Computed values

| compound | space group | functional | Ti quadrupolar coupling constant CQ (absolute value) [MHz] | max. NQR freq. (Ti) [MHz] | zz component of the Bi electric-field-gradient tensor in its principal axis system [×10²¹ V/m²] | EFG asymmetry (Bi) | Bi quadrupolar coupling constant CQ (absolute value) [MHz] | max. NQR freq. (Bi) [MHz] |
|---|---|---|---|---|---|---|---|---|
| MgTiPd₂Bi₂ | I-42d | DFT-r2SCAN | 2.49 | 0.533 | -9.90 | 0.49 | 101 | 16.5 |